DFT results

[transition-state theory on r2SCAN+rVV10 (no better than guessing on published processes)] clean TiN(100) vs. amorphous Si3N4 (4.3 NH2/nm², 4.3 NH/nm²), initial uptake of (2,4-dimethylpentadienyl)(ethylcyclopentadienyl)ruthenium after the inhibitor butanal (100 Pa; a full layer wherever it stays), under 10 Pa of precursor (remark: this method missed its lab check on sticking probabilities; first steps on ideal surfaces, not a film's selectivity; one patch of a glass that a learned potential made; the limits are for a further step that takes 1 s or no time; the slab has a lower form; this approach missed its lab check on selectivity; uptake on Si3N4 may be too low; uptake on TiN(100) may be too low): lower limit of log10 of the uptake rate on TiN(100) over that on Si3N4 (150 °C) = -63.6, upper limit of log10 of the uptake rate on TiN(100) over that on Si3N4 (150 °C) = -55.9